transition-state theory on r2SCAN+rVV10 (no better than guessing on published processes) gives the initial uptake of MoCl5 after the inhibitor trimethoxy(propyl)silane (100 Pa; a layer with a one-molecule gap in each cell wherever it stays) on bare Pt(111) versus amorphous SiO2 with 4.1 OH per nm² (precursor at 10 Pa) (remark: this method missed its lab check on sticking probabilities; first steps on ideal surfaces, not a film's selectivity; one patch of a glass that a learned potential made; the slab has a lower form; this approach missed its lab check on selectivity; uptake on Pt(111) is rough; uptake on SiO2 may be too low) a log10[uptake rate on Pt(111) / uptake rate on SiO2] at 250 °C of 1.0, a log10[uptake rate on Pt(111) / uptake rate on SiO2] at 400 °C of 1.8 and a log10[uptake rate on Pt(111) / uptake rate on SiO2] at 550 °C of 2.2.